Simulation summary

HSE06 run on LiO4PZn (I-4) finished: formation energy = -2.3 eV atom⁻¹
SevenNet-0 (machine-learned potential) run on ordered CdSe0.2Te0.8 (R-3m) finished: formation energy = -0.3 eV atom⁻¹
r2SCAN run on Al3As6GaIn2 (P-4m2) finished: formation energy = -0.5 eV atom⁻¹
HSE06 run on AsB2In2P3 (P3m1) finished: formation energy = 0.1 eV atom⁻¹